- Sn(NMe2)4 adsorbed on bare Cu(100), coverage 0.99 per nm², intact: rev-vdW-DF2 (remark: partly dissociated, with a bond stretched by over 18%; at best metastable, as a reacted form is lower in r2SCAN+rVV10) shortest N-Cu bond length between adsorbate and surface 2.00 Å